Calculated properties

Q: What does r2SCAN give for In3MgRhY (Pmma)?
A: The bulk modulus B is 81 GPa.

Q: What does r2SCAN give for Ba2MgPt2Sn3 (Cm) (remark: metallic, and in good metals electrons carry most of the heat)?
A: The Pugh's ratio B/G is 2.00, the longitudinal elastic wave velocity (v_l) is 3.35 km s⁻¹, the shear sound velocity is 1.84 km s⁻¹, the Debye velocity is 2.05 km s⁻¹, the Debye temperature θ_D is 203 K and the glass limit of κ_lat is 0.43 W/mK.

Q: What does r2SCAN give for IrScY (P-62m)?
A: The Y 4d partial density of states at the Fermi level per eV per Y atom is 1.53, the Sc 3d partial density of states at the Fermi level per eV per Sc atom is 1.19 and the Ir 5d partial density of states at the Fermi level per eV per Ir atom is 0.33.

Task: estimate the r2SCAN result for Ca2Pd6Sn (P-3m1).
Answer: absolute value of the nuclear quadrupole coupling constant of palladium 120 MHz, Pd NQR frequency ν_NQR (highest line) 35.4 MHz, principal component of the electric field gradient at the tin site -13.3 ×10²¹ V/m² and (V_xx − V_yy)/V_zz at the Sn site 0.00